Calculated properties

Calculations on C on O's site in rutile GeO2 in P42/mnm (charge -1, 1 unpaired electron, no free-carrier scattering, 1e20 defects/cm³, 300 K, relaxation-time approximation) with HSE06 (partly with r2SCAN force constants) + T-matrix and Boltzmann transport (remark: the same calculation in r2SCAN missed its lab check on dopants that give free carriers; the defect's scattering is probably a little low; leaves out scattering by the defect's spin or reorientation) yield a phonon frequency at 50% thermal conductivity accumulation of 3.9 THz and a MFP below which phonons contribute 50% of the lattice thermal conductivity of 73 nm.

Calculations on an Al interstitial defect in rhombohedral GaInZnO$_{4}$ in #160 (modeled as ordered, q = +3 defects at 1E20/cm³, 300 K, single-mode relaxation-time approximation, no phonon scattering by electrons or holes) with r2SCAN + T-matrix and Boltzmann transport (remark: this method missed its lab check on dopants that give free carriers; the defect's scattering is probably a little low; the real, disordered material conducts heat much less well) yield a phonon frequency at 50% thermal conductivity accumulation of 1.2 THz and a MFP below which phonons contribute 50% of the lattice thermal conductivity of 310 nm.

Calculations on a Ta interstitial defect in 4H-SiC (4H phase at 300 K, 1 × 10^20 cm^-3 of defects with charge +3, in the relaxation time approximation, ignoring scattering by free carriers) with PBEsol (partly with r2SCAN force constants) + T-matrix and Boltzmann transport (remark: the same calculation in r2SCAN missed its lab check on dopants that give free carriers; the defect's scattering is probably a little low; from a small supercell, whose images affect the defect strongly) yield a phonon frequency at 50% thermal conductivity accumulation of 2.1 THz and a MFP below which phonons contribute 50% of the lattice thermal conductivity of 540 nm.

With r2SCAN + T-matrix and Boltzmann transport, we obtain for substitutional Ir in Ge-I (neutral charge state, 1 unpaired electron, defect concentration 1 × 10²⁰ cm⁻³, T = 300 K, RTA) (remark: this method missed its lab check; leaves out scattering by the defect's spin or reorientation) a phonon frequency at 50% thermal conductivity accumulation of 1.0 THz and a MFP below which phonons contribute 50% of the lattice thermal conductivity of 490 nm.

Calculations on a Si substitutional on Zn in cubic ZnTe in #216 (1×10²⁰ cm⁻³ neutral defects, silicon relaxed off-site into a vacancy–interstitial-like configuration, at 300 K in the relaxation time approximation) with PBEsol (partly with r2SCAN force constants) + T-matrix and Boltzmann transport (remark: the same calculation in r2SCAN missed its lab check) yield a phonon frequency at 50% thermal conductivity accumulation of 0.81 THz and a MFP below which phonons contribute 50% of the lattice thermal conductivity of 400 nm.

With HSE06 (partly with r2SCAN force constants) + T-matrix and Boltzmann transport, we obtain for a Ta interstitial defect in zinc-blende BP (q = +1, defect density 1×10²⁰ cm⁻³, RTA at 300 K, without phonon-carrier scattering) (remark: the same calculation in r2SCAN missed its lab check on dopants that give free carriers; from a small supercell, whose images affect the defect strongly) a phonon frequency at 50% thermal conductivity accumulation of 2.6 THz and a MFP below which phonons contribute 50% of the lattice thermal conductivity of 120 nm.

With PBEsol (partly with r2SCAN force constants) + T-matrix and Boltzmann transport, we obtain for a Fe interstitial defect in wurtzite ZnO (RTA at 300 K, q = +2, S = 4/2, n$_{def}$ = 1×10²⁰ cm⁻³, without phonon–carrier scattering) (remark: the same calculation in r2SCAN missed its lab check on dopants that give free carriers; the defect's scattering is probably a little low; leaves out scattering by the defect's spin or reorientation; sensitive to a small gap between the defect's levels) a phonon frequency at 50% thermal conductivity accumulation of 1.8 THz and a MFP below which phonons contribute 50% of the lattice thermal conductivity of 98 nm.

With r2SCAN + T-matrix and Boltzmann transport, we obtain for Ir on Si's site in zinc-blende GeSi in F-43m (ordered model, charge +1, no free-carrier scattering, 1e20 defects/cm³, 300 K, relaxation-time approximation) (remark: this method missed its lab check on dopants that give free carriers; the real, disordered material conducts heat much less well) a phonon frequency at 50% thermal conductivity accumulation of 1.7 THz and a MFP below which phonons contribute 50% of the lattice thermal conductivity of 110 nm.

Calculations on a B interstitial defect in zinc-blende AlP (q = +1, defect density 1×10²⁰ cm⁻³, RTA at 300 K, without phonon-carrier scattering) with HSE06 (partly with r2SCAN force constants) + T-matrix and Boltzmann transport (remark: the same calculation in r2SCAN missed its lab check on dopants that give free carriers; the defect's scattering is probably a little low; from a small supercell, whose images affect the defect strongly) yield a phonon frequency at 50% thermal conductivity accumulation of 2.7 THz and a MFP below which phonons contribute 50% of the lattice thermal conductivity of 100 nm.

With HSE06 (partly with r2SCAN force constants) + T-matrix and Boltzmann transport, we obtain for a B interstitial defect in diamond cubic Si in #227 (q = -1, defect density 1×10²⁰ cm⁻³, RTA at 300 K, without phonon-carrier scattering) (remark: the same calculation in r2SCAN missed its lab check on dopants that give free carriers; rough, as its electronic state depends on the k-points) a phonon frequency at 50% thermal conductivity accumulation of 1.5 THz and a MFP below which phonons contribute 50% of the lattice thermal conductivity of 1900 nm.

With HSE06 (partly with r2SCAN force constants) + T-matrix and Boltzmann transport, we obtain for an As interstitial defect in β-Ga$_{2}$O$_{3}$ (q = +5, defect density 1×10²⁰ cm⁻³, RTA at 300 K, without phonon-carrier scattering) (remark: the same calculation in r2SCAN missed its lab check on dopants that give free carriers; the defect's scattering is probably a little low) a phonon frequency at 50% thermal conductivity accumulation of 1.6 THz and a MFP below which phonons contribute 50% of the lattice thermal conductivity of 110 nm.

Calculations on a Be substitutional on Sn in cassiterite (SnO$_{2}$) (BTE-RTA, T = 300 K, off-centre Be with q = -2, n$_{def}$ = 1 × 10^20 cm^-3, phonon–electron scattering omitted) with HSE06 (partly with r2SCAN force constants) + T-matrix and Boltzmann transport (remark: the same calculation in r2SCAN missed its lab check on dopants that give free carriers; the defect's scattering is probably a little low) yield a phonon frequency at 50% thermal conductivity accumulation of 2.3 THz and a MFP below which phonons contribute 50% of the lattice thermal conductivity of 68 nm.

Calculations on a W interstitial defect in cubic BAs (defect charge q = 0, n$_{def}$ = 1 × 10^20 cm^-3, T = 300 K, RTA solution) with r2SCAN + T-matrix and Boltzmann transport (remark: this method missed its lab check; rough, as a distortion around the defect is nearly unstable) yield a phonon frequency at 50% thermal conductivity accumulation of 1.1 THz and a MFP below which phonons contribute 50% of the lattice thermal conductivity of 1500 nm.

Calculations on a Cr substitutional on Hf in m-HfO$_{2}$ (RTA at 300 K, q = -1, S = 3/2, n$_{def}$ = 1×10²⁰ cm⁻³, without phonon–carrier scattering) with r2SCAN + T-matrix and Boltzmann transport (remark: this method missed its lab check on dopants that give free carriers; the defect's scattering is probably a little low; leaves out scattering by the defect's spin or reorientation; the host's anharmonic force constants fit less well than usual) yield a phonon frequency at 50% thermal conductivity accumulation of 2.2 THz and a MFP below which phonons contribute 50% of the lattice thermal conductivity of 43 nm.

Calculations on a Ge substitutional on Zn in zinc-blende ZnSe (defect charge q = 0, n$_{def}$ = 1 × 10^20 cm^-3, T = 300 K, RTA solution) with r2SCAN + T-matrix and Boltzmann transport (remark: this method missed its lab check) yield a phonon frequency at 50% thermal conductivity accumulation of 1.9 THz and a MFP below which phonons contribute 50% of the lattice thermal conductivity of 62 nm.

With PBEsol (partly with r2SCAN force constants) + T-matrix and Boltzmann transport, we obtain for a Ti substitutional on In in wurtzite InN (q = +1, defect density 1×10²⁰ cm⁻³, RTA at 300 K, without phonon-carrier scattering) (remark: the same calculation in r2SCAN missed its lab check on dopants that give free carriers; the defect's scattering is probably a little low; from a small supercell, whose images affect the defect strongly; the host's gap nearly or wholly closes in this functional) a phonon frequency at 50% thermal conductivity accumulation of 1.6 THz and a MFP below which phonons contribute 50% of the lattice thermal conductivity of 400 nm.

Calculations on a F interstitial defect in corundum (Al$_{2}$O$_{3}$) (q = +1, defect density 1×10²⁰ cm⁻³, RTA at 300 K, without phonon-carrier scattering) with HSE06 (partly with r2SCAN force constants) + T-matrix and Boltzmann transport (remark: the same calculation in r2SCAN missed its lab check on dopants that give free carriers; the defect's scattering is probably a little low; may not be converged in the phonon mesh) yield a phonon frequency at 50% thermal conductivity accumulation of 4.5 THz and a MFP below which phonons contribute 50% of the lattice thermal conductivity of 41 nm.